Computed values

diamond cubic Si in Fd-3m, Sn on Si's site next to interstitial N, in its lowest form at each charge / DFT (r2SCAN) / algebraically smallest eigenvalue of Pij, the elastic dipole tensor, in the +1 charge state with EF at the valence-band edge (positive if the crystal expands): -2.7 eV / elastic dipole P_mid (intermediate eigenvalue, positive for outward expansion of the crystal), charge +1, EF = VBM: 13.2 eV / most positive principal value of the elastic dipole tensor for charge state +1, Fermi level pinned at the VBM (positive for an expansive defect): 21.0 eV
diamond (C), B in an interstitial position, in the lowest-lying minimum on its diffusion path / hybrid DFT (HSE06) (remark: a rival form or path lies close; the same calculation in r2SCAN missed its lab check) / algebraically smallest eigenvalue of Pij, the elastic dipole tensor, in the +1 charge state with EF at the valence-band edge (positive if the crystal expands): 14.7 eV / elastic dipole P_mid (intermediate eigenvalue, positive for outward expansion of the crystal), charge +1, EF = VBM: 24.8 eV / most positive principal value of the elastic dipole tensor for charge state +1, Fermi level pinned at the VBM (positive for an expansive defect): 57.7 eV